Simulation summary

Formula & Symmetry & Case & Functional & e²qQ/h for ⁶⁹Ga [MHz] & Voronoi spin population of the atom [electrons] \\
\hline
wurtzite gallium(III) nitride & P6$_{3}$mc & As–Ca complex ($\mathrm{As_{N}}$–$\mathrm{Ca_{Ga}}$), charge +2, spin 1/2, about C1 symmetry, nucleus: Ga with 3 N at 1.88 to 1.89 Å, 2.79 Å from the atom with the most spin & DD-PBE0 on HSE06 geometries & 89.2 & 0.025 \\